{"formula": "monoclinic hafnium dioxide", "sg": "P21/c, #14", "case": "nearest-neighbor S_O–F_i pair, charge 0, spin 1/2, on the O site with 3 Hf at a mean 2.08 Å, about C1 symmetry, nucleus: S with 3 O at 2.24 to 2.53 Å, 4 Hf at 2.45 to 2.64 Å and 1 F at 2.54 Å, part of the defect and with the most spin", "xc": "r²SCAN on HSE06 geometries", "remark": "this charge is never the stable one; the isotropic part lacks core polarization", "isotropic ³³S hyperfine constant [MHz]": 48.6, "anisotropic ³³S hyperfine parameter b (A∥ = a + 2b) [MHz]": 56.3}